Computed values

Bi1 Ca1 I6 K1 (P312, No. 149); PBEsol; calculated energy band gap: 2.81 eV
RbCdInCl6 (P312); PET-OMAD-S+D3(BJ) (machine-learned potential); ΔEf: -1.43 eV per atom